Computed values

Q: What does rev-vdW-DF2 give for a nanosheet of monoclinic CrPS4 (space group C2/m, #12) (layer count 1)?
A: The total magnetic moment per atom is 0.50 μB/atom.

Q: What does PW91 give for L21 VCo2Si(110) (t_film = 8.0 Å)?
A: The total magnetic moment per atom is 0.27 μB/atom.